Computed values

PBE predicts that A15 Mo3Os has a density of 12.77 g/cm³, an energy above competing phases of 24 meV/atom, a cohesive energy of 6.83 eV/atom and a states at Fermi level of 0.98 per eV per atom. In experiments on it, the density is 13.1 g/cm³ (approximate). r²SCAN predicts that triclinic LiB3O5 [P1, no. 1] has a density of 2.73 g/cm³ and a cohesive energy of 6.33 eV/atom. Experiment gives LiB3O5 (Pna21) a density of 2.47 g/cm³ (298 K).